First-principles data

optB88-vdW on rev-vdW-DF2 geometries gives an ordered monolayer of C6H6O (R-OH → RO* + ½ H2, R = phenyl) on pristine (111) facet of Ni (4.81 × 10¹⁴ molecules/cm², 2 per cell) (remark: not checked against measurements; uncertain by about 0.2 μB) a change in the ferromagnetic slab's spin moment on coating of 0.3 μB per molecule.
optB88-vdW on rev-vdW-DF2 geometries predicts that an ordered monolayer of the carboxylic acid C13H23F3O2 (R-COOH → RCOO* + ½ H2, R = 12,12,12-trifluorododecyl) on pristine (0001) facet of Co (4.76 × 10¹⁴ molecules/cm², 1 per cell) (remark: not checked against measurements; uncertain by about 0.2 μB) has a change in the ferromagnetic slab's spin moment on coating of -0.1 μB per molecule.